DFT results

With r2SCAN, we obtain for interstitial O at the coincidence interface of Pnma NiSi(010) with Ta-terminated WC-type TaN(0001) (most stable interstitial site, one solute atom per 1.42 nm², matched at 5:19 surface cells, rotated by 7.4°, TaN strained by 3.5% and -3%) (remark: not checked against measurements; an idealized interface, with no sites tried inside the TaN) a segregation energy from its most stable form, which pushes one Ni off its site into an interstice, in bulk NiSi (negative if bound) of -3.15 eV.